{"compound": "α-cristobalite SiO2(101) with 4.9 single silanols per nm²", "system": "reaction O-Mn(C5H5)* + N2H4 → O-Mn(NHNH2)* + CpH (co-reactant's ligand exchange; following O-H* + MnCp2 → O-Mn(C5H5)* + CpH; the grafted Mn is bonded to one O and one OH of the surface), 1.63 nm² cell", "method": "r2SCAN+rVV10", "remark": "the reference surface isn't in its lowest form", "d(H–C) at the TS (bond formed) [Å]": 1.27, "d(Mn–N) at the TS (bond formed) [Å]": 2.07, "transition-state interatomic distance of the N–H bond broken in the reaction [Å]": 1.54, "TS bond length r(Mn–C), shortest of 5 bonds broken in the reaction [Å]": 2.34, "length of the longest of 5 scissile Mn–C bonds in the TS geometry [Å]": 3.10, "lower bound on the imaginary frequency of the transition state [1/cm]": 669}
{"compound": "hydroxylated α-Al2O3(0001) with 15.3 bridging OH per nm²", "system": "reaction O-H* + GeMe4 → O-GeMe3* + CH4 (first ligand exchange), calculated in a cell of 1.37 square nanometers", "method": "r2SCAN+rVV10", "TS bond length of the new H-C bond [Å]": 1.84, "TS bond length of the new Ge-O bond [Å]": 1.96, "saddle-point distance R(O···H) of the bond broken in the reaction [Å]": 0.99, "saddle-point distance R(Ge···C) of the bond broken in the reaction [Å]": 2.57}
{"compound": "Si(100)-(2×1) fully terminated by H–Si–Si–OH dimers, all oriented the same way along the row", "system": "reaction O-H* + O-GaMe2* → (O)2GaMe* + CH4 (later ligand exchange; following O-H* + GaMe3 → O-GaMe2* + CH4; the grafted Ga is bonded to one O and one OH of the surface), calculated in a cell of 1.18 square nanometers", "method": "r2SCAN+rVV10", "TS bond length of the new H-C bond [Å]": 1.42, "saddle-point distance R(O···H) of the bond broken in the reaction [Å]": 1.24, "saddle-point distance R(Ga···C) of the bond broken in the reaction [Å]": 2.15, "lower bound on the imaginary frequency of the transition state [1/cm]": 1312}
{"compound": "hydroxylated m-HfO2(-111) with 2.3 terminal and 2.3 bridging OH groups per nm²", "system": "reaction O-Co(C5H5)* + H2O → O-Co(OH)* + CpH (co-reactant's ligand exchange; following O-H* + CoCp2 → O-Co(C5H5)* + CpH; the grafted Co is bonded to two O of the surface), cell cross-section 1.31 nm² parallel to the surface", "method": "r2SCAN+rVV10", "d(H–C) at the TS (bond formed) [Å]": 1.24, "d(Co–O) at the TS (bond formed) [Å]": 2.87, "transition-state interatomic distance of the O–H bond broken in the reaction [Å]": 1.52, "TS bond length r(Co–C), shortest of 5 bonds broken in the reaction [Å]": 2.02, "length of the longest of 5 scissile Co–C bonds in the TS geometry [Å]": 2.15, "lower bound on the imaginary frequency of the transition state [1/cm]": 335}
{"compound": "Co(0001) clean surface", "system": "reaction Me* + H* → CH4 (ligand's removal by adsorbed hydrogen; following CH4 → Me* + H*), cell cross-section 0.84 nm² parallel to the surface", "method": "r2SCAN+rVV10", "d(H–C) at the TS (bond formed) [Å]": 1.43, "TS bond length r(H–Co), shortest of 3 bonds broken in the reaction [Å]": 1.72, "length of the longest of 3 scissile H–Co bonds in the TS geometry [Å]": 3.19, "TS bond length r(C–Co), shortest of 3 bonds broken in the reaction [Å]": 2.39, "length of the longest of 3 scissile C–Co bonds in the TS geometry [Å]": 2.45, "lower bound on the imaginary frequency of the transition state [1/cm]": 985}
{"compound": "otherwise clean InP(111)A-2×2", "system": "reaction AsH2C(CH3)3(g) + CH3* → AsHC(CH3)3* + CH4(g) (exchange with a surface group; the molecule's H atom bonds to the surface group's C atom, and the rest of the molecule stays on the surface) at a surface In atom, a neighbouring P bears H, 1.80 nm² cell", "method": "r2SCAN+rVV10", "d(H–C) at the TS (bond formed) [Å]": 1.50, "transition-state interatomic distance of the As–H bond broken in the reaction [Å]": 1.80, "transition-state interatomic distance of the In–C bond broken in the reaction [Å]": 2.39, "lower bound on the imaginary frequency of the transition state [1/cm]": 1141}
{"compound": "otherwise clean AlSb(110)", "system": "reaction AsH2C(CH3)3(g) + CH3* → AsHC(CH3)3* + CH4(g) (exchange with a surface group; the molecule's H atom bonds to the surface group's C atom, and the rest of the molecule stays on the surface) at a surface Al atom, a neighbouring Sb bears H, 1.61 nm² cell", "method": "r2SCAN+rVV10", "d(H–C) at the TS (bond formed) [Å]": 1.42, "transition-state interatomic distance of the As–H bond broken in the reaction [Å]": 1.86, "transition-state interatomic distance of the Al–C bond broken in the reaction [Å]": 2.11, "lower bound on the imaginary frequency of the transition state [1/cm]": 1120}